At the r2SCAN meta-GGA level, Zr2Pd3Zn2 in C2/m shows a unscreened plasma energy of free electrons of 3.61 eV, a least unscreened plasma energy over polarisations of 3.27 eV, a lowest plasmon of 12.40 eV, a plasmonic quality −ε1/ε2 at 633 nm of 0.04, a sunlight absorbed by an opaque piece of 41 % and a daylight through a 10 nm film of 29 %.
According to r2SCAN meta-GGA, Y2NiGe6 in Cmmm has a unscreened plasma energy of free electrons of 4.72 eV, a least unscreened plasma energy over polarisations of 2.23 eV, a lowest plasmon of 16.14 eV, a plasmonic quality −ε1/ε2 at 633 nm of 0.10, a sunlight absorbed by an opaque piece of 40 % and a daylight through a 10 nm film of 22 %.
At the r2SCAN meta-GGA level, CaZrPt in P4/nmm shows a unscreened plasma energy of free electrons of 3.62 eV, a least unscreened plasma energy over polarisations of 1.98 eV, a lowest plasmon of 2.52 eV, a width of clear window above plasmon of 0.00 eV, a sunlight absorbed by an opaque piece of 53 % and a daylight through a 10 nm film of 36 %.
According to r2SCAN meta-GGA, Y2PdCu3Al4 in P-4m2 has a unscreened plasma energy of free electrons of 5.57 eV, a least unscreened plasma energy over polarisations of 4.71 eV, a lowest plasmon of 14.09 eV, a plasmonic quality −ε1/ε2 at 633 nm of 1.0, a sunlight absorbed by an opaque piece of 33 % and a daylight through a 10 nm film of 46 %.
At the r2SCAN meta-GGA level, Ta5W2 in R-3m shows a unscreened plasma energy of free electrons of 6.49 eV, a least unscreened plasma energy over polarisations of 5.93 eV, a sunlight absorbed by an opaque piece of 35 %, a daylight through a 10 nm film of 26 % and a mean interband ε2 from 800 to 2500 nm of 37.
At the r2SCAN+rVV10 level, Sb5Se8 in F-43m shows a unscreened plasma energy of free electrons of 1.12 eV, a lowest plasmon of 15.82 eV, an interband onset of 0.56 eV, a sunlight absorbed by an opaque piece of 61 %, a daylight through a 10 nm film of 36 % and a mean interband ε2 from 800 to 2500 nm of 6.2.
At the r2SCAN meta-GGA level, Rb3NaPb2F9 in P-3m1 shows a unscreened plasma energy of free electrons of 1.25 eV, a least unscreened plasma energy over polarisations of 0.35 eV, a lowest plasmon of 0.84 eV, an interband onset of 4.07 eV, a width of clear window above plasmon of 3.23 eV and a sunlight absorbed by an opaque piece of 88 %.
At the r2SCAN meta-GGA level, Pd2Pt4Bi in C2/m shows a unscreened plasma energy of free electrons of 3.74 eV, a least unscreened plasma energy over polarisations of 3.24 eV, a lowest plasmon of 21.59 eV, a plasmonic quality −ε1/ε2 at 633 nm of 0.42, a sunlight absorbed by an opaque piece of 31 % and a daylight through a 10 nm film of 19 %.
At the r2SCAN meta-GGA level, Ca7Sb3O2 in I4/mmm shows a unscreened plasma energy of free electrons of 1.97 eV, a least unscreened plasma energy over polarisations of 0.88 eV, a lowest plasmon of 8.88 eV, a sunlight absorbed by an opaque piece of 73 %, a daylight through a 10 nm film of 80 % and a width of hyperbolic range of 0.10 eV.
According to r2SCAN meta-GGA, Zr2Ni in C2/m has a unscreened plasma energy of free electrons of 3.22 eV, a least unscreened plasma energy over polarisations of 2.65 eV, a lowest plasmon of 16.19 eV, a plasmonic quality −ε1/ε2 at 633 nm of 0.10, a sunlight absorbed by an opaque piece of 39 % and a daylight through a 10 nm film of 18 %.
At the r2SCAN meta-GGA level, Zr8N7 in C2/m shows a unscreened plasma energy of free electrons of 3.77 eV, a least unscreened plasma energy over polarisations of 3.45 eV, a lowest plasmon of 15.15 eV, a plasmonic quality −ε1/ε2 at 633 nm of 1.0, a sunlight absorbed by an opaque piece of 29 % and a daylight through a 10 nm film of 32 %.
At the r2SCAN meta-GGA level, Ba2PdCuZn6 in Fm-3m shows a unscreened plasma energy of free electrons of 3.63 eV, a lowest plasmon of 10.54 eV, a sunlight absorbed by an opaque piece of 46 %, a daylight through a 10 nm film of 19 % and a mean interband ε2 from 800 to 2500 nm of 17.
At the r2SCAN meta-GGA level, TaRhPd2 in P4/mmm shows a unscreened plasma energy of free electrons of 3.04 eV, a least unscreened plasma energy over polarisations of 2.95 eV, a lowest plasmon of 9.47 eV, a sunlight absorbed by an opaque piece of 41 %, a daylight through a 10 nm film of 9 % and a width of hyperbolic range of 0.00 eV.
According to r2SCAN meta-GGA, LaZnAsN in R3m has a unscreened plasma energy of free electrons of 3.27 eV, a least unscreened plasma energy over polarisations of 2.63 eV, a lowest plasmon of 2.36 eV, a width of clear window above plasmon of 0.00 eV, a plasmonic quality −ε1/ε2 at 633 nm of 0.28 and a sunlight absorbed by an opaque piece of 60 %.
At the r2SCAN meta-GGA level, Sc5AgZn4 in P4/mmm shows a unscreened plasma energy of free electrons of 4.17 eV, a least unscreened plasma energy over polarisations of 3.74 eV, a lowest plasmon of 12.80 eV, a sunlight absorbed by an opaque piece of 47 %, a daylight through a 10 nm film of 32 % and a width of hyperbolic range of 0.00 eV.
According to r2SCAN meta-GGA, Sr2Ir3AgSb4 in P-4m2 has a unscreened plasma energy of free electrons of 3.96 eV, a least unscreened plasma energy over polarisations of 2.50 eV, a lowest plasmon of 14.71 eV, a plasmonic quality −ε1/ε2 at 633 nm of 0.39, a sunlight absorbed by an opaque piece of 44 % and a daylight through a 10 nm film of 47 %.